LC-ωPBE-D3(BJ)/SMD//B3LYP-D4 with no outer waters run on reaction [Ir(NH₃)₂(H₂O)₄]³⁺ + NH₃ ⇌ [Ir(NH₃)₃(H₂O)₃]³⁺ + H₂O in aqueous solution (remark: the same calculation in ωB97M-V/SMD missed its lab check; the method's mean absolute error on like measurements is 8.8 log units) finished: log10 of the complex formation constant at 25 °C = 14.8
harmonic transition-state theory on RPBE//rev-vdW-DF2 run on reaction Ru(acac)2(CO)2* → Ru(acac)2(CO)* + CO* on Ru(0001) precovered with 1.9 acac per nm², 1.59 nm² cell, acac: acetylacetonate (remark: the saddle has no imaginary mode on a rigid slab; any barrier to entering the layer is left out; may be too fast, as any rise to the separated fragments isn't counted) finished: common logarithm of the reaction probability per surface collision from the gas phase at 300 °C, layer blocking not included = -32.9
optB88-vdW//rev-vdW-DF2 run on reaction Mo(N(CH3)2)4(g) + 4 H2O2(g) → Mo(s) + 8 CO(g) + 16 H2(g) + 2 N2(g) (remark: this method missed its lab check, putting depositions too far uphill) finished: E_elec(products) − E_elec(reactants) = 1.73 eV, reaction free energy at 200 °C with each gas at 1 bar = -15.23 eV, reaction free energy at 300 °C with each gas at 1 bar = -17.99 eV, reaction free energy at 400 °C with each gas at 1 bar = -20.78 eV
RPBE//rev-vdW-DF2 run on CHC on O/Rh(111) at an O precoverage of 7.9 atoms/nm², lateral cell area: 1.01 nm² (remark: the same calculation in rev-vdW-DF2 missed its lab check on clean surfaces; the layer rearranges into a higher form than its reference, and a lower one may exist; the search may have missed a lower arrangement of the layer) finished: reaction energy of formation from gaseous CH₄ and gaseous H₂ = 4.63 eV, E_ads − E_ads(clean surface), positive if weaker = 1.42 eV
HSE06 run on interstitial hydrogen near the interface between SiO₂ and Si(110), bonded to 2 Si (charge +1) or 1 Si (charge -1), 7.7 Å into Si from interface 1 (remark: one site in one model; a metastable level; this method missed its lab check) finished: defect level for the vertical transition from charge +1 to 0, measured from the silicon valence band edge = 1.05 eV, Franck-Condon shift in the final state of the +1 → 0 charge transition = 0.08 eV, defect level for the vertical transition from charge 0 to +1, measured from the silicon valence band edge = 0.88 eV, Franck-Condon shift in the final state of the 0 → +1 charge transition = 0.08 eV, ΔQ = (Σ m_i ΔR_i²)^½ between charge states +1 and 0 = 1.3 amu^½ Å
HSE06//r2SCAN+rVV10 run on mono-H-terminated Si(100)-(2×1) (one H bonded to each dimer atom), removal of one surface atom as SiH(g), A = 1.18 nm² per surface cell (remark: not checked against measurements; an upper bound) finished: lowest removal energy found among the sites, with any ligands supplied by the surface = 6.86 eV
transition-state theory on r2SCAN+rVV10 run on amorphous SiO₂ dried to 1.4 free OH per nm², with strained Si atoms exposed, MoOCl4 adsorbed, slab cell with a surface area of 1.45 nm² (remark: not checked against measurements; one patch of a glass that a learned potential made; the slab has a lower form) finished: Arrhenius activation energy of molecular desorption at 250 °C = 0.77 eV, log10 of the desorption prefactor of the molecularly adsorbed species in s⁻¹ at 250 °C = 17.5, log10 of the rate constant for non-dissociative desorption in s⁻¹ at 150 °C = 8.3, log10 of the rate constant for non-dissociative desorption in s⁻¹ at 250 °C = 10.0, log10 of the rate constant for non-dissociative desorption in s⁻¹ at 350 °C = 11.2, log10 of the rate constant for non-dissociative desorption in s⁻¹ at 450 °C = 12.0
r2SCAN+rVV10 run on one In atom on free-standing monolayer h-BN with a divacancy, at the transition state for passing through finished: sheet distortion energy (E_dist) = 2.08 eV
PBE0-D3(BJ)//ωB97X-D3(BJ) run on gas-phase reaction e + MoOCl₃ → MoCl₃ + O⁺ + 2e (remark: not checked against measurements) finished: 0 K thermochemical threshold energy = 19.66 eV
rev-vdW-DF2 on r2SCAN+rVV10 geometries run on glassy Al₂O₃, reaction Al-O + H2 → Al-H + H-O of one molecule with one Al-O bond, at one 1.83 Å bond selected for low transition-state and product energies, attacked Al coordinated by 5 O, leaving O by 3 Al, Al–O–Al angles of 118° and 148° to the breaking bond (remark: barely checked against measurements; a learned potential made the glass; other bonds change too; probably about 0.2 eV too low, to judge by coupled cluster on molecules; the search is unsure in glasses with a metal; includes a lasting rearrangement of the glass) finished: ΔE‡ (relative to the separated gas molecule and glass) = 0.59 eV
PBE0-D3(BJ)//ωB97X-D3(BJ) run on gas-phase dissociative electron attachment e⁻ + Si(tBu)Cl3 → SiCl3⁻ + tBu (remark: not checked against measurements) finished: 0 K thermochemical threshold energy = 0.64 eV
transition-state theory on rev-vdW-DF2//r2SCAN+rVV10 run on amorphous HfO₂ with 6.7 OH/nm², reaction C5H13O2Si* + H2O → C5H14O3Si + H* at a full inhibitor layer of trimethoxy(propyl)silane (bound by Si(nPr)(OMe)3 + H* → SiC5H13O2* + CH4O; 2.5 per nm²), 1.19 nm² periodic slab, gas held at 10 Pa (remark: r2SCAN+rVV10 missed its lab check on layers' densities and losses; a higher saddle may lie on the way; one patch of a glass that a learned potential made; the loss may only thin the layer; with estimated vibrations) finished: base-10 logarithm of the per-site net rate in s⁻¹ at 150 °C, assuming no competing reactions = -9.6, base-10 logarithm of the per-site net rate in s⁻¹ at 250 °C, assuming no competing reactions = -7.7, base-10 logarithm of the per-site net rate in s⁻¹ at 350 °C, assuming no competing reactions = -6.4, base-10 logarithm of the per-site net rate in s⁻¹ at 450 °C, assuming no competing reactions = -5.4
optB88-vdW//rev-vdW-DF2 run on the reaction SiH(CH3)2* → SiHCH3* + CH3* on Cu(111) (remark: the same calculation in rev-vdW-DF2 missed its lab check) finished: intrinsic activation energy of the surface step, from the adsorbed reactant = 1.33 eV
PBE0-D3(BJ)/SMD//B3LYP-D4 run on ethylenediamine-assisted hydrolysis of the Si–N bond in the silicon nitride cluster model Si(NH₂)₃-NHSiH₃ in aqueous solution, 3 additional explicit waters, etchant concentration 1 mol/L, associative mechanism, alternative to the lowest-energy path located (remark: this method missed its lab check; ωB97M-V's Si-N barriers are far below those from measured etch rates) finished: Gibbs free energy barrier at 25 °C (largest rise from the reactants or any preceding minimum) = 58.1 kJ mol⁻¹
transition-state theory on rev-vdW-DF2//r2SCAN+rVV10 run on clean C54-TiSi₂(001), MoO2Cl2 adsorbed on a full inhibitor layer of trimethoxy(propyl)silane (bound by Si(nPr)(OMe)3 → SiC5H13O2* + CH3O*; 1.3 per nm²), less one molecule per cell,, slab cell with a surface area of 1.57 nm² (remark: not checked against measurements; the slab has a lower form; with estimated vibrations) finished: Arrhenius activation energy of molecular desorption at 400 °C = 4.50 eV, log10 of the rate constant for non-dissociative desorption in s⁻¹ at 250 °C = -25.5, log10 of the rate constant for non-dissociative desorption in s⁻¹ at 400 °C = -15.8, log10 of the rate constant for non-dissociative desorption in s⁻¹ at 550 °C = -9.7
harmonic transition-state theory on RPBE//rev-vdW-DF2 run on Ti(NH₂)Br₄(ads) → Ti(NH)Br₄(ads) + H(ads) on TiN(100) with mixed N/Ti termination finished: log₁₀ of the forward rate constant k_f (s⁻¹) at 200 °C = -0.1, log₁₀ of the forward rate constant k_f (s⁻¹) at 300 °C = 2.2, log₁₀ of the forward rate constant k_f (s⁻¹) at 400 °C = 3.8, common logarithm of the rate constant of the back reaction in s⁻¹ per site, at 300 °C and unit coverages = 7.0
transition-state theory on r2SCAN+rVV10 run on amorphous silicon nitride with 20 at.% incorporated H (SiN:H, simulated as Si₄₄N₆₂H₂₆), reaction Si-H + H2S → Si-SH + H2 of one molecule with one Si-H bond, one site selected for low final-state energy, d(Si–H) = 1.48 Å, attacked Si with 1 H and 3 N neighbors, leaving H with 1 Si (remark: not checked against measurements; the glass is a bond-switching model; may be several orders of magnitude too high; no tunnelling or back reaction) finished: lg k at 25 °C (rate constant k in s⁻¹, reactant molecule already beside the bond) = -20.5, log10 per-bond rate (s⁻¹, equilibrated with 1 bar of gas, 25 °C) = -20.5
ωB97M-V/SMD//B3LYP-D4 run on aqueous cleavage of the Si-Si bond of SiH(OSiH3)(SiH3)-SiH3 (a cluster model of silicon's native oxide) by F⁻, 3 additional explicit waters, etchant concentration 1 mol/L, associative mechanism, alternative to the lowest-energy path located (remark: this method missed its lab check; rough, as a constrained structure stands in for a saddle) finished: Gibbs free energy barrier at 25 °C (largest rise from the reactants or any preceding minimum) = 67.6 kJ mol⁻¹
scalar-relativistic r2SCAN run on pair of neutral Xe and Hg atoms in vacuum, head-on impact, CM-frame energies, lowest electronic state obtained (remark: not checked against measurements) finished: r_min(E = 1000 eV) = 0.784 Å, r_min(E = 3000 eV) = 0.575 Å
r2SCAN run on monoclinic zirconium oxide, complex formed by interstitial oxygen and substitutional silicon on the zirconium site, net charge 0 e finished: Q_O (Bader, single atom at r = 0.9 Å from the defect centre) = -0.83 e, Q_O (Bader, single atom at r = 1.9 Å from the defect centre) = -1.46 e, 2-atom average QTAIM charge for the lower-valued of 2 kinds of O site 2.0 Å from the defect centre = -1.45 e, Bader charge on a single O atom at 2.0 Å from the defect centre, the higher of 2 distinct values there = -0.68 e, Q_O (Bader, single atom at r = 2.6 Å from the defect centre) = -1.49 e, Q_O (Bader, single atom at r = 2.8 Å from the defect centre) = -1.29 e
r2SCAN on r2SCAN+rVV10 geometries run on clean NiAl(110) slab, surface Al atom (bonded to 6 Ni and 4 Al, and to I of the adsorbate; level with the adsorbate-free surface's top heavy atom; one of 2 alike) beside reacted TiI4 (split into I3Ti (on Ni) and I (on Al and Ni)), surface coverage 1.08 nm⁻² (remark: other products may be lower) finished: ground-state QTAIM charge of Al = 1.59 e, Bader charge on Al in the core-hole state, including the charge of the hole = 0.01 e
r2SCAN run on 4H-silicon carbide, substitutional cobalt on the silicon site, ground-state configuration in each charge state (remark: not checked against measurements) finished: relaxation volume ΔV_rel of the -2 charge state, Fermi energy at the valence band edge = 4.5 Å3, ΔV_rel (q = -2, E_F = E_C) = 3.8 Å3, linear strain dependence of the formation energy under in-plane biaxial tension on (001), defect charge -2, Fermi level pinned at the valence band edge = -48 meV/%, ∂E_form/∂ε for [100] uniaxial loading with free lateral relaxation, tensile strain positive, charge -2, Fermi energy at the VBM = -19 meV/%
HSE06 on r2SCAN geometries run on hexagonal indium(III) nitride (InN) [P6₃mc, hexagonal], (0001) I2 intrinsic stacking fault, ε_zz = +3% (z ∥ plane normal), enthalpy at the corresponding fixed σ_zz (remark: not checked against measurements) finished: planar fault energy = 75.1 mJ/m²
r2SCAN-D4//PBE0-D3(BJ) run on gas-phase reaction GaH2(SiMe3) → GaH2 + SiMe3 (remark: not checked against measurements) finished: bond dissociation energy at 298 K (as an enthalpy) = 267.6 kJ mol⁻¹
rev-vdW-DF2 run on CHCHCHC adsorbed on Al-terminated γ-TiAl(110) finished: closest C(ads)–Ti(surf) contact = 2.05 Å, closest C(ads)–Al(surf) contact = 2.09 Å, closest H(ads)–Ti(surf) contact = 2.13 Å, max. C-C bond length (adsorbate) = 1.46 Å, max. C-H bond length (adsorbate) = 1.13 Å
LAK on r2SCAN geometries run on non-crystalline InGaZnO₄, Zn atom (bonded to 4 O; to 3 O without the defect; 3.12 Å from the defect) at interstitial H (charge -1; as a hydroxyl; nearest metals Ga at 2.4 Å, In at 2.5 Å, In at 2.7 Å, In at 2.9 Å and In at 3.1 Å) (remark: such values missed their lab check; a learned potential made the glass; metals trap two of the electrons, and in HSE06 such forms are almost never as stable as charge +1; includes a lasting rearrangement of the glass) finished: electric quadrupole interaction constant C_Q(⁶⁷Zn) = 19.4 MHz
r2SCAN+rVV10 run on Ti_2 cluster on the clean wurtzite ZnO(10-10) surface, best structure found, including reacted configurations (remark: may include a change of the surface itself; it reacts with the surface, and a lower structure may well be missing) finished: min. d(Ti–Ti), intracluster = 2.95 Å, closest contact with a surface O atom = 1.78 Å, overall charge state of the cluster from Bader charge analysis = 4.16 e, net spin magnetisation of the cluster by Hirshfeld partitioning = 0.9 μ_B, cluster/support interaction energy with the isolated cluster kept at its adsorbed geometry (positive for attraction) = 13.22 eV
scalar-relativistic CCSD(T) run on pair of neutral As and Pb atoms in vacuum, lowest-energy state found, classical scattering from the repulsive branch, as a function of c.m. collision energy (remark: not checked against measurements) finished: diffusion cross-section Q⁽¹⁾ at E = 100 eV = 5.02 Å², diffusion cross-section Q⁽¹⁾ at E = 300 eV = 3.27 Å²
r2SCAN on r2SCAN+rVV10 geometries run on pristine (0001) facet of β-phase Si₃N₄, intact adsorbed RuCp2, surface coverage 0.67 nm⁻² (remark: the surface is metastable, as it has a lower form; partly dissociated, with a bond stretched by over 18%) finished: E_vac(with adsorbate) − E_vac(without adsorbate) = -1.80 eV
LAK on r2SCAN geometries run on 4H-SiC (P63mc) with Bi on 1.56% of the Si sites (7.6×10²⁰ cm⁻³), periodic array of neutral dopants, site beside 4 C (quasi-cubic), at the undoped r2SCAN lattice, site symmetry 3m, no spin-orbit coupling (remark: not checked against measurements; another form is close in energy, and other methods may prefer it) finished: ΔE_VBM (doped minus undoped, host cores aligned) = -0.006 eV, spectral weight retained by the valence band edge = 96 %, percentage contribution of bismuth to the valence band maximum (VBM) = 1.1 %, valence band edge spin splitting (minority minus majority) = 0.010 eV, CBM energy of the doped crystal relative to the pristine CBM, after alignment at the host cores = -0.025 eV, spectral weight retained by the conduction band edge = 84 %
r2SCAN run on amorphous indium gallium zinc oxide with an atomic ratio of In:Ga:Zn = 3:1:1, O atom (bonded to 2 In, 1 Ga and 1 Zn; 2.85 Å from the defect) (the lower in coupling of 2 such) at an O vacancy holding one H (charge -1; as H on metal; the missing O was bonded to 3 In; nearest metals In at 1.8 Å, In at 1.9 Å, In at 2.1 Å, Ga at 3.5 Å and In at 3.7 Å) (remark: such values missed their lab check; a learned potential made the glass; it may ionize in a larger cell; metals trap two of the electrons, and in HSE06 such forms are almost never as stable as charge +1) finished: ¹⁷O NMR quadrupolar coupling parameter C_Q = -2.19 MHz, electric field gradient asymmetry parameter = 0.87
PBE0-D3(BJ) run on gas-phase reaction La(triaz)3 → La(triaz)2 + triaz, triaz: 1,3-diisopropyltriazenido finished: r(La-N), leaving ligand, reactant geometry = 2.511 Å, summed Wiberg-Mayer bond order to the departing ligand = 0.96, atoms-in-molecules (AIM) charge on the leaving ligand in the reactant = -0.73 e, electronic dissociation energy to frozen fragments = 475 kJ mol⁻¹